First-principles data

Q: What does ωB97X-D3(BJ) give for gas-phase CH3CH2I activation by IrH(CO)3 through oxidative addition to yield IrH(C2H5)I(CO)3?
A: The internuclear distance R(C-I) of the ruptured bond in the reaction product is 3.42 Å, the residual C···I Mayer bond order in the product after cleavage of that bond is 0.03, the length of the new iridium–carbon bond in the reaction product is 2.16 Å, the Mayer bond order between the newly bonded Ir and C atoms in the product is 0.77, the length of the new iridium–iodine bond in the reaction product is 2.71 Å and the Mayer bond order between the newly bonded Ir and I atoms in the product is 0.61.

Task: estimate the ωB97X-D3(BJ) result for the gas-phase oxidative addition Ru(cod)(CO)2 + CH3CH2I → Ru(C2H5)(cod)I(CO)2 (cod: 1,5-cyclooctadiene).
Answer: internuclear distance R(C-I) of the ruptured bond in the reaction product 3.31 Å, residual C···I Mayer bond order in the product after cleavage of that bond 0.00, length of the new ruthenium–carbon bond in the reaction product 2.14 Å, Mayer bond order between the newly bonded Ru and C atoms in the product 0.92, length of the new ruthenium–iodine bond in the reaction product 2.74 Å and Mayer bond order between the newly bonded Ru and I atoms in the product 0.80

Task: estimate the ωB97X-D3(BJ) result for the transition state of the gas-phase oxidative addition Rh(acac)(cod) + CH3CH2I → Rh(C2H5)(acac)(cod)I (singlet path; acac: acetylacetonate, cod: 1,5-cyclooctadiene).
Answer: length of the breaking C–I bond 2.51 Å, Mayer bond order of the scissile carbon–iodine bond 0.58, r_Rh–C (forming bond) 2.57 Å, Mayer bond order (MBO) of the Rh–C bond being formed 0.39, r_Rh–I (forming bond) 2.64 Å and Mayer bond order (MBO) of the Rh–I bond being formed 0.69